Within DFT-r2SCAN, a (111) slab of Ni2SnZr (space group #225) (top layer Ni, then Sn) is found to have a work function of 4.13 eV.
A (001) slab of MnPdSb4 (space group #10) (top layer Sb, then Mn) was studied in DFT-r2SCAN, where its work function equals 4.83 eV.
Within DFT-r2SCAN, a (100) slab of Nb5Se4 (space group #87) (top layer Se, then Nb) is found to have a work function of 4.03 eV.
Within DFT-r2SCAN, the (110) surface of Heusler Ru2TiSn (space group Fm-3m) (ending in Ru2TiSn over Ru2TiSn) is found to have a work function of 4.36 eV.
Within DFT-r2SCAN, a (111) slab of Ag (silver) (top layer Ag, then Ag) is found to have a work function of 4.41 eV. In the lab, the (111) surface of Ag (Fm-3m) shows a work function of 4.5 eV (single crystal, (111) face, 298 K, UPS secondary electron cutoff).
Within DFT-r2SCAN, the (001) surface of SmCu2Sn2 (space group P4/nmm) (ending in Sm over Sn) is found to have a work function of 3.01 eV.
A (010) slab of AlNTi3 (space group #63) (top layer a half-occupied layer of Al, then 2 Ti) was studied in DFT-r2SCAN, where its work function equals 4.78 eV.
Within DFT-r2SCAN, a (001) slab of NiBi (nickel bismuthide) (space group #63) (top layer NiBi, then NiBi) is found to have a work function of 4.26 eV.
A (110) slab of L12 Fe3Ga (top layer a half-occupied layer of Fe, then FeGa) was studied in DFT-r2SCAN, where its work function equals 4.13 eV.
Within DFT-r2SCAN, a (11-21) slab of OSc3 (space group #193) (top layer Sc, then 2 Sc) is found to have a work function of 3.47 eV.
The (20-21) surface of ScRh6P4 (space group P-6) (ending in P over RhP2) was studied in DFT-r2SCAN, where its work function equals 4.68 eV.
Within r2SCAN+rVV10, a (10-1) slab of Bi5SeY6 (space group #12) (top layer Bi5SeY6, then Bi5SeY6) is found to have a work function of 3.61 eV.